DFT results

Q: What does DFT-HSE06 give for indium on the germanium site (site 2 of 3) in monoclinic Ge5Te6 (C2/m, no. 12) (1 in 15)?
A: The DOS within ~0.4 eV of EF is 0.381 states/eV per atom.

Q: What does DFT-PBEsol give for titanium on the tantalum site in cubic TaNi3 (Pm-3n, no. 223) (1 in 8)?
A: The DOS within ~0.4 eV of EF is 0.896 states/eV per atom.